Relaxed structures from a DFT study of one Ca atom on free-standing monolayer h-BN with a six-atom hole (one ring)

They can include metastable forms and reference structures, such as a clean host or a free molecule. Learned potentials proposed many of the starting structures, and made any amorphous part.

A slab (B33CaN33), relaxed in r2SCAN+rVV10:
67
Lattice="14.9964 0 0 -7.4982 12.9873 0 0 0 14" pbc="T T F"
N 3.778 0.686 0.035
N 6.261 0.704 0.028
N 8.747 0.707 0.014
N 11.235 0.709 0.001
B 5.053 1.438 0.033
B 7.512 1.43 0.022
B 9.988 1.432 0.008
B 12.407 1.48 0.001
B 2.841 1.628 0.036
N 0.007 2.776 0.019
N 2.493 2.911 0.037
N 5.009 2.88 0.034
N 7.503 2.875 0.023
N 9.997 2.876 0.009
N 12.492 2.878 0.005
B -1.192 3.54 0.013
B 1.154 3.569 0.027
B 3.782 3.64 0.035
B 6.267 3.607 0.028
B 8.754 3.6 0.016
B 11.244 3.605 0.008
N -1.244 5.016 0.016
N 1.239 5.028 0.026
N 6.251 5.042 0.025
N 8.75 5.04 0.016
N 11.248 5.041 0.011
N 3.751 5.053 0.031
B -2.488 5.751 0.014
B -0.009 5.754 0.02
B 2.479 5.762 0.026
B 5.004 5.773 0.025
B 7.505 5.763 0.019
B 10.004 5.764 0.014
N -2.502 7.202 0.016
N -0.004 7.201 0.02
N 2.496 7.204 0.021
N 4.996 7.204 0.018
N 7.499 7.202 0.015
N 10 7.203 0.014
B -3.751 7.94 0.015
B -1.253 7.923 0.019
B 1.243 7.926 0.02
B 3.746 7.939 0.017
B 6.245 7.917 0.013
B 8.755 7.918 0.012
N -3.766 9.385 0.017
N -1.254 9.366 0.02
N 1.248 9.367 0.017
N 3.756 9.378 0.01
N 6.241 9.358 0.007
N 8.749 9.362 0.01
B 7.495 9.988 0.006
B -2.51 10.085 0.02
B -0.003 10.083 0.019
B 2.504 10.092 0.012
B -5.019 10.167 0.014
B 5.004 10.155 0.006
N -2.514 11.529 0.024
N -0.001 11.53 0.02
N 2.512 11.533 0.009
N -5.081 11.587 0.018
N 5.064 11.57 0.003
B -3.82 12.184 0.025
B -1.258 12.236 0.025
B 1.261 12.245 0.014
B 3.808 12.225 0.003
Ca 7.139 12.768 0.008

A slab (B33CaN33), relaxed in r2SCAN+rVV10:
67
Lattice="14.9964 0 0 -7.4982 12.9873 0 0 0 14" pbc="T T F"
N 3.759 0.715 7.015
N 6.247 0.714 7.012
N 8.733 0.711 7.005
N 11.216 0.692 6.997
B 5.006 1.438 7.014
B 7.482 1.436 7.008
B 9.941 1.444 6.998
B 2.587 1.486 7.015
B 12.153 1.635 6.989
N -0.009 2.782 6.998
N 2.502 2.884 7.014
N 4.997 2.882 7.015
N 7.491 2.881 7.007
N 9.985 2.886 6.992
N 12.501 2.918 6.982
B 1.19 3.546 7.006
B -1.156 3.576 6.99
B 3.75 3.612 7.015
B 6.24 3.607 7.012
B 8.727 3.613 6.999
B 11.212 3.646 6.986
N -1.242 5.034 6.99
N 1.241 5.022 7.005
N 3.746 5.048 7.015
N 6.244 5.046 7.013
N 8.743 5.049 6.999
N 11.243 5.059 6.986
B -2.482 5.768 6.988
B 0.007 5.76 6.998
B 2.485 5.758 7.011
B 4.99 5.77 7.016
B 7.489 5.769 7.008
B 9.99 5.779 6.994
N -2.499 7.21 6.993
N 0.001 7.207 7.001
N 2.499 7.208 7.012
N 4.994 7.209 7.018
N 7.495 7.208 7.011
N 9.998 7.21 6.998
B -3.749 7.946 6.997
B -1.246 7.932 6.998
B 1.25 7.929 7.008
B 3.749 7.946 7.016
B 6.239 7.924 7.016
B 8.749 7.923 7.006
N -3.758 9.385 7.002
N -1.251 9.373 7.003
N 1.251 9.372 7.01
N 3.763 9.391 7.015
N 6.245 9.368 7.017
N 8.753 9.364 7.01
B 7.499 9.994 7.015
B -2.506 10.098 7.005
B 0 10.09 7.008
B 2.507 10.091 7.012
B -5.006 10.161 7.007
B 5.016 10.174 7.015
N -2.514 11.539 7.009
N -0.001 11.536 7.01
N 2.512 11.535 7.01
N -5.066 11.576 7.009
N 5.078 11.594 7.01
B -3.81 12.232 7.011
B 1.256 12.242 7.008
B 3.818 12.19 7.006
B -1.263 12.251 7.011
Ca -7.142 12.775 7.009
